{"compound": "NbW2Mo8", "space_group": "C2/m, No. 12", "system": "neutral W vacancy (VW), 33-atom cell, μ_i = μ_i(pure element)", "method": "PBEsol", "formation energy [eV]": 3.50}
{"compound": "Sr2LaInTe4", "space_group": "P2/m, No. 10", "system": "neutral Sr vacancy (VSr) (site 2 of 2), 32-atom cell, μ_i = μ_i(pure element)", "method": "HSE06", "remark": "doubtful: it includes the strain energy of another functional's geometry", "formation energy [eV]": 4.13}
{"compound": "Al2SSe2", "space_group": "I41md", "system": "neutral Al vacancy, 30-atom cell, from the pure elements", "method": "PET-OMat-S+D3(BJ) (machine-learned potential)", "formation energy [eV]": 3.38}
{"compound": "Mo2Al", "space_group": "P-3m1", "system": "neutral Al-on-Mo antisite, 27-atom cell, Al-rich", "method": "r2SCAN", "formation energy [eV]": -0.28}
{"compound": "Pd2AgSn", "space_group": "P4/mmm, No. 123", "system": "neutral He interstitial defect (He_i), 32-atom cell, μ_i = μ_i(pure element)", "method": "PET-MAD-S 1.6 (machine-learned potential)", "formation energy [eV]": 2.78}
{"compound": "LaPd2GaGe", "space_group": "P4/nmm, No. 129", "system": "neutral C interstitial defect (C_i), 30-atom cell, μ_i = μ_i(pure element)", "method": "HSE06", "remark": "doubtful: it includes the strain energy of another functional's geometry", "formation energy [eV]": 2.67}
{"compound": "In3AsSb2", "space_group": "P3m1, No. 156", "system": "neutral Sb vacancy (VSb) (site 4 of 4), 36-atom cell, μ_i = μ_i(pure element)", "method": "r2SCAN", "remark": "doubtful", "formation energy [eV]": 2.60}
{"compound": "Hf2Pt3Se5Te5", "space_group": "P1, No. 1", "system": "neutral Te vacancy (VTe) (site 2 of 5), 30-atom cell, μ_i = μ_i(pure element)", "method": "PET-OMat-S (machine-learned potential)", "remark": "doubtful: it includes the strain energy of another functional's geometry", "formation energy [eV]": 1.37}
{"compound": "Li3AlGa2O6", "space_group": "C2/m, No. 12", "system": "neutral antisite Ga on the Li sublattice (GaLi) (site 2 of 2), 36-atom cell, μ_i = μ_i(pure element)", "method": "PBEsol+D3", "remark": "doubtful: it includes the strain energy of another functional's geometry", "formation energy [eV]": 5.49}
{"compound": "CrPd6Sn", "space_group": "P4/mmm, No. 123", "system": "neutral antisite Cr on the Sn sublattice (CrSn), 32-atom cell, μ_i = μ_i(pure element)", "method": "BEEF-vdW", "remark": "doubtful: it includes the strain energy of another functional's geometry", "formation energy [eV]": 1.40}
{"compound": "Ga8P3As4Sb", "space_group": "Pm, No. 6", "system": "neutral Ga vacancy (VGa) (site 3 of 8), 32-atom cell, μ_i = μ_i(pure element)", "method": "rev-vdW-DF2", "remark": "doubtful: it includes the strain energy of another functional's geometry", "formation energy [eV]": 2.04}
{"compound": "Y3Pt2Au3", "space_group": "P31m", "system": "neutral Pt-on-Au antisite, 24-atom cell, from the pure elements", "method": "HSE06", "remark": "doubtful: it includes the strain energy of another functional's geometry", "formation energy [eV]": -0.58}
{"compound": "InGa3N2As2", "space_group": "Pm, No. 6", "system": "neutral As interstitial (As_i), 32-atom cell, μ_i = μ_i(pure element)", "method": "HSE06", "remark": "doubtful: it includes the strain energy of another functional's geometry", "formation energy [eV]": 1.61}
{"compound": "TaWMo2N4", "space_group": "C2", "system": "neutral Mo vacancy (site 1 of 2), 24-atom cell, from the pure elements", "method": "r2SCAN", "formation energy [eV]": -1.55}
{"compound": "Hf3Zr2TaN6", "space_group": "P3m1, No. 156", "system": "neutral antisite Ta on the Hf sublattice (TaHf) (site 3 of 3), 48-atom cell, μ_i = μ_i(pure element)", "method": "SevenNet-l3i5 (machine-learned potential)", "formation energy [eV]": 1.45}
{"compound": "Si9C", "space_group": "I-4, No. 82", "system": "neutral H interstitial defect (H_i), Si-rich limit, 30-atom supercell", "method": "LDA", "remark": "doubtful: it includes the strain energy of another functional's geometry", "formation energy [eV]": 1.21}
{"compound": "ordered Hf0.2Zr0.8C", "space_group": "I4/mmm, No. 139", "system": "neutral C vacancy (VC) (next to 4 Hf and 2 Zr), 50-atom cell, μ_i = μ_i(pure element)", "method": "PET-MAD-S 1.6 (machine-learned potential)", "formation energy [eV]": 1.11}
{"compound": "Ag3As2O8", "space_group": "P-1", "system": "neutral Li interstitial, 26-atom cell, from the pure elements", "method": "r2SCAN", "formation energy [eV]": -3.89}
{"compound": "ordered Sn0.3125Ge0.375Si0.3125", "space_group": "P3m1, No. 156", "system": "neutral Sn vacancy (VSn) (next to 3 Ge and 1 Si), 64-atom cell, μ_i = μ_i(pure element)", "method": "r2SCAN+D3(BJ)", "formation energy [eV]": 2.39}
{"compound": "Co5Se8", "space_group": "I-4m2, No. 119", "system": "neutral Se vacancy (VSe) (3-fold site), Co-rich limit, 26-atom supercell", "method": "r2SCAN+rVV10", "remark": "doubtful: it includes the strain energy of another functional's geometry", "formation energy [eV]": 1.86}
{"compound": "Pt5AlSn", "space_group": "P4/mmm, No. 123", "system": "neutral Al vacancy (VAl), 28-atom cell, μ_i = μ_i(pure element)", "method": "HSE06", "remark": "doubtful: it includes the strain energy of another functional's geometry", "formation energy [eV]": 5.21}
{"compound": "InGa7P2As6", "space_group": "P1", "system": "neutral Ga vacancy (site 5 of 7), 32-atom cell, from the pure elements", "method": "r2SCAN+SOC", "remark": "doubtful: it includes the strain energy of another functional's geometry", "formation energy [eV]": 4.07}
{"compound": "Ba2SrAu6", "space_group": "P-31m", "system": "neutral Ba vacancy, 27-atom cell, from the pure elements", "method": "SevenNet-l3i5 (machine-learned potential)", "formation energy [eV]": 2.72}
{"compound": "MgY3N", "space_group": "Pm-3m, No. 221", "system": "neutral antisite Mg on the Y sublattice (MgY), 40-atom cell, μ_i = μ_i(pure element)", "method": "PBEsol", "formation energy [eV]": 0.95}
{"compound": "Sr4OCl6", "space_group": "P6_3mc, No. 186", "system": "neutral He interstitial defect (He_i), 44-atom cell, μ_i = μ_i(pure element)", "method": "PET-OMat-S (machine-learned potential)", "formation energy [eV]": 0.06}
{"compound": "TaMn2S6", "space_group": "C2/m, No. 12", "system": "neutral S vacancy (VS) (next to 3 Mn), 27-atom cell, μ_i = μ_i(pure element)", "method": "HSE06", "remark": "doubtful: it includes the strain energy of another functional's geometry", "formation energy [eV]": -0.36}
{"compound": "AuGaTe2", "space_group": "P1, No. 1", "system": "neutral antisite Au on the Ga sublattice (AuGa) (next to 1 Au and 4 Te), 32-atom cell, μ_i = μ_i(pure element)", "method": "rVV10", "formation energy [eV]": 1.06}
{"compound": "CaRh2GaGe", "space_group": "I4mm, No. 107", "system": "neutral Ca vacancy (VCa), 25-atom cell, μ_i = μ_i(pure element)", "method": "r2SCAN+rVV10", "formation energy [eV]": 3.80}
{"compound": "Sn2Sb2Se5", "space_group": "P-3m1, No. 164", "system": "neutral antisite Se on the Sb sublattice (SeSb), 36-atom cell, μ_i = μ_i(pure element)", "method": "r2SCAN", "remark": "doubtful: it includes the strain energy of another functional's geometry", "formation energy [eV]": 1.17}
{"compound": "TiCoAl4", "space_group": "Amm2, No. 38", "system": "neutral C interstitial defect (C_i), 36-atom cell, μ_i = μ_i(pure element)", "method": "HSE06", "remark": "doubtful: it includes the strain energy of another functional's geometry", "formation energy [eV]": 1.19}
{"compound": "HfRuFeGa", "space_group": "F-43m, No. 216", "system": "neutral Fe vacancy (VFe), 32-atom cell, μ_i = μ_i(pure element)", "method": "PBEsol", "formation energy [eV]": 0.69}
{"compound": "Mg5Au6Ga", "space_group": "C2/m", "system": "neutral Ga-on-Mg antisite (next to 8 Au), 24-atom cell, from the pure elements", "method": "r2SCAN+rVV10", "remark": "doubtful: it includes the strain energy of another functional's geometry", "formation energy [eV]": 1.12}